DFT results

| Formula | System | Method | Remark | Quadrupole coupling eQVzz/h of ⁶⁹Ga [MHz] | Net spin on the atom (in its Voronoi cell) [electrons] |
|---|---|---|---|---|---|
| GaN | (v_N–Be_Ga) defect complex, charge +1, spin 1/2, about C3v symmetry, nucleus: Ga with 4 N at 1.94 to 1.97 Å, 5.26 Å from the atom with the most spin, mean of 3 alike | r2SCAN on HSE06 geometries | this charge is never the stable one | 4.78 | 0.002 |